We ran rev-vdW-DF2 on Al(CH₃)Cl₂* dissociation to AlCl₂* + CH₃* on NiAl(100)-Al and found that its dTS(Al-C), breaking bond is 2.49 Å, its absolute value of the transition-state imaginary frequency, frozen slab is 50 cm-1, its net adsorbate charge at the transition state from Bader analysis is -1.44 e and its ZPE correction to the forward barrier is -0.03 eV.
We ran rev-vdW-DF2 on the elementary step Al(C₂H₅)₃* → Al(C₂H₅)₂* + C₂H₅* on RhAl(110) (Al/Rh termination) precovered with 3.0 PF₃ per nm² (1.01 nm² cell) (remark: the layer rearranges into a higher form than its reference, and a lower one may exist) and found that its dTS(Al-C), breaking bond is 2.78 Å, its absolute value of the transition-state imaginary frequency, frozen slab is 104 cm-1, its net adsorbate charge at the transition state from Bader analysis is 0.35 e and its ZPE correction to the forward barrier is -0.03 eV.